Ga1 P1, H in an interstitial position (H_i), charge 0, spin 1/2, about C3v symmetry, nucleus: P with 4 Ga at 2.35 to 2.36 Å, 4.52 Å from the atom with the most spin, mean of 6 alike by r²SCAN on HSE06 geometries (remark: this charge is never the stable one; the isotropic part lacks core polarization) → ³¹P isotropic hyperfine interaction a_iso 12.9 MHz, b(³¹P) (A∥ = a + 2b) 2.10 MHz